[PBEsol] Hf5Ga2B3 [R-3m]: density of states within about 0.2 eV of the Fermi level = 0.573 states/eV per atom
[AM05] Fe6InGaB [P-6], spin-unpolarized: density of states within about 0.2 eV of the Fermi level = 2.025 states/eV per atom
[SOGGA] Hf5C4O [R-3m]: density of states within about 0.2 eV of the Fermi level = 0.266 states/eV per atom
[r2SCAN] Nb4VRh5 [P4/mmm], +1.5% biaxial strain in the (001) plane, other dimensions held: density of states within about 0.2 eV of the Fermi level = 0.909 states/eV per atom, mean in-plane stress, positive in tension = 7.224 GPa
[r2SCAN] Ag9Cu [P4/m], biaxially strained by +1.5% in the (100) plane: density of states within about 0.2 eV of the Fermi level = 0.262 states/eV per atom, energy relative to the unstrained cell = 2.029 meV/atom, mean in-plane stress, positive in tension = 1.140 GPa
[vdW-DF-cx] Fe2MnPd [Fm-3m], under 5 GPa pressure: density of states within about 0.2 eV of the Fermi level = 1.635 states/eV per atom, mean Fermi velocity = 1.666 10⁵ m/s, spin polarisation near the Fermi level = -9.05 %, largest spin moment on one atom = 2.562 μB
[rVV10] 2H-NbSe2 [P63/mmc]: density of states within about 0.2 eV of the Fermi level = 1.011 states/eV per atom
[SCAN] Fe6CoNi [P-6m2]: density of states within about 0.2 eV of the Fermi level = 1.045 states/eV per atom, largest spin moment on one atom = 2.778 μB